First-principles data

Task: estimate the HSE06 ΔSCF on r2SCAN+rVV10 geometries result for a surface Hf atom (bonded to 4 F and 4 O; 2.3 Å below the adsorbate-free surface's top heavy atom; one of 4 alike) beside intact adsorbed NMe3 on fluorinated monoclinic HfO2(-111), with 18.3 F per nm² (coverage 0.76 per nm²) (remark: its lab check passed, but had no case like this; the surface is metastable, as it has a lower form; its calibration, in a metal, may not carry over; a bond of the surface opens; less sure for a transition metal in a compound).
Answer: Hf 4f7/2 core ionization energy (relative to the vacuum level of the surface with no adsorbate, calibrated using one experimental peak) 24.91 eV